Calculated properties

KSn2I5 (I4/mcm, #140) by HSE06 => calculated Eg^dir 2.08 eV
Tl2IBr (Pmma, #51) by rev-vdW-DF2 => calculated Eg^dir 1.77 eV